{"formula": "WTiSiGe3", "sg": "C2", "xc": "revTPSS", "calculated E_gap [eV]": 0.0}